First-principles data

* Cs3PaU2O9 [P-3m1]: r²SCAN formation energy relative to the convex hull 2 meV atom⁻¹, atomization energy per atom 6.16 eV per atom, ρ_calc 8.12 g/cm³, heat of formation with spin-orbit effects included -3.193 eV per atom
* Cs2NaCrO4 [P21]: r2SCAN+U main component Vzz of the EFG tensor at Na 0.51 ×10²¹ V/m², EFG asymmetry parameter η at the Na site 0.10, magnitude of CQ(Na) 1.28 MHz, highest Na NQR frequency 0.643 MHz, main component Vzz of the EFG tensor at Cr 9.30 ×10²¹ V/m², EFG asymmetry parameter η at the Cr site 0.34
* ordered Ba0.5Sr0.5La [P4mm]: r²SCAN spectral reflectance R(λ) at 450 nm 61 %, spectral reflectance R(λ) at 550 nm 63 %, spectral reflectance R(λ) at 633 nm 65 %, spectral reflectance R(λ) at 650 nm 65 %
* Ni5Pt2Cu2 [C2/m]: r²SCAN per-atom electron population of the occupied Ni(3d) states 8.8, occupied Ni 3d band centre relative to EF -2.11 eV, per-atom electron population of the occupied Pt(5d) states 9.1, occupied Pt 5d band centre relative to EF -3.82 eV, per-atom electron population of the occupied Cu(3d) states 9.7, occupied Cu 3d band centre relative to EF -2.88 eV
* K3Cu2PuCl9 [C2/m]: r2SCAN+rVV10 mean atomic volume 25.7 Å3/atom
* potassium nickel phosphate (KNiPO4) [R-3]: HSE largest magnitude of the magnetisation integrated over one Ni-centred atomic sphere 1.74 μ_B
* Sr2Sc2Bi2P [I4/mmm]: r2SCAN+rVV10 Fermi-level DOS including spin-orbit effects 0.70 per eV per atom
* UCoAl [P-62m]: r²SCAN heat of formation -0.29 eV per atom